Calculated properties

When TiNa$_3$F$_7$ [#160] is calculated with DD-RSH-CAM, the theoretical band gap is 11.24 eV. When NbTi$_2$Si$_2$ [#127] (+3% axial strain in the [110] direction) is calculated with rev-vdW-DF2, the density of states within about 0.2 eV of the Fermi level is 0.486 states/eV per atom, the energy relative to the unstrained cell is 10.82 meV/atom and the uniaxial stress, positive in tension is 7.397 GPa.